First-principles data

| compound | symmetry | system | theory | remark | formation energy relative to the most stable Fe site in the extreme Mo-rich limit, where a native defect has zero formation energy [eV] | formation energy relative to the most stable Fe site in the extreme Si-rich limit, where a native defect has zero formation energy [eV] | defect formation energy relative to the lowest-energy Fe site, with chemical potentials halfway between their extremes [eV] |
|---|---|---|---|---|---|---|---|
| MoSi2 | I4/mmm | Fe on Mo's site | PBEsol | not checked against measurements | 2.87 | 0.00 | 0.00 |